crystal	symmetry	case	functional	remark	result
InGaZnO₄ in a low-density amorphous state at 5.53 g/cm³	-	O atom (bonded to 1 Ga and 2 Zn; to 1 Ga and 3 Zn without the defect; 3.54 Å from the defect) at an O vacancy (charge +2; the missing O was bonded to 1 Ga and 3 Zn; nearest metals Ga at 2.3 Å, Zn at 2.6 Å, Zn at 3.1 Å, Zn at 3.5 Å and Ga at 3.6 Å)	HSE06 on r²SCAN geometries	such values missed their lab check; a learned potential made the glass	quadrupole coupling C_Q of ¹⁷O -3.51 MHz
tetragonal Hf₀.₅Zr₀.₅O₂:Si (P42/nmc, Si at 6.25% of cations)	-	coherent with the (111) plane of the polar phase at +2% biaxial strain, in its own most stable orientation, one SQS supercell (Hf₁₅Zr₁₅Si₂O₆₄)	r²SCAN+rVV10	the tetragonal cell is distorted, and is tetragonal only on average	density 7.883 g/cm³; effective polar phonon frequency 268 cm-1
amorphous In-Ga-Zn oxide (In:Ga:Zn = 1:1:2)	-	O atom (bonded to 1 Ga and 3 Zn; 3.90 Å from the defect) at interstitial H (charge -1; as a hydroxyl; nearest metals Zn at 2.3 Å, Zn at 2.4 Å, In at 2.5 Å, Ga at 2.6 Å and Ga at 2.8 Å)	r2SCAN	such values missed their lab check; a learned potential made the glass; it may ionize in a larger cell; metals trap two of the electrons, and in HSE06 such forms are almost never as stable as charge +1	quadrupole coupling C_Q of ¹⁷O -3.88 MHz; field-gradient asymmetry η 0.66
gaseous GeI2	-	name: diiodogermylene	binary-encounter-Bethe (BEB) theory on Hartree-Fock orbitals with an ωB97M-V threshold	not checked against measurements	electron-impact ionization rate coefficient (Maxwellian electrons, kT = 2 eV) 9e-16 m³/s; electron-impact ionization rate coefficient (Maxwellian electrons, kT = 3 eV) 6.2e-15 m³/s; electron-impact ionization rate coefficient (Maxwellian electrons, kT = 5 eV) 3.3e-14 m³/s; electron-impact ionization rate coefficient (Maxwellian electrons, kT = 10 eV) 1.4e-13 m³/s
a-SiO₂ slab with 4.1 surface OH per nm²	-	reaction O-H* + Si(nPr)(OMe)3 → O-Si(nPr)(OMe)2* + MeOH (Si(nPr)(OMe)3 = trimethoxy(propyl)silane), A = 1.45 nm² per cell	optB88-vdW//r²SCAN+rVV10	r2SCAN+rVV10 missed its lab check on barriers; one patch of a glass that a learned potential made; the slab has a lower form	activation barrier (from the adsorbed state) 1.45 eV; transition-state energy (relative to the separated reactants) -0.26 eV
Si2 W1	I4/mmm	B at a vacancy trap on the Si sublattice, B coordinated by 5 Si and 5 W, vacancy formation energy included, B referenced to α-rhombohedral boron and removed Si to elemental Si	PBEsol on rescaled r²SCAN geometries	not checked against measurements; vacancy energies converge slowly with the cell's size in this crystal	solution energy (without zero-point energy) 1.54 eV
the reaction CNH* → NH* + C* on Al-terminated Al3Ti(110)	-	-	rev-vdW-DF2	-	C-N distance in the transition state (breaking bond) 1.80 Å; magnitude of the transition state's imaginary frequency (rigid slab) 381 cm-1; net Bader charge on the adsorbate in the transition state -2.89 e; zero-point correction to the forward barrier -0.06 eV
tBuCOOH adsorbed on bare Co(0001)	-	not dissociated, surface concentration 1.19E14 cm-2	rev-vdW-DF2	the same calculation in r2SCAN+rVV10 missed its lab check	adsorption energy (negative if bound) -0.86 eV